Calculated properties

At the LAK level, Ta2O5 (tantalum oxide) [C2/m] (-0.75% biaxial strain in the (010) plane) shows a harmonic mean of the directional hole effective masses of 1.319 m₀.
According to SCAN+rVV10, Li2BaAsP [I4mm] has a harmonic mean of the directional hole effective masses of 0.467 m₀.
According to PBEsol, Cu2SiSe3 [P21/c] (-1.5% biaxial strain in the (001) plane) (remark: doubtful) has a harmonic mean of the directional hole effective masses of 0.961 m₀.
According to optB88-vdW, CsBaHgBi [F-43m] (on the lattice of RbBaHgBi) has a harmonic mean of the directional hole effective masses of 0.323 m₀.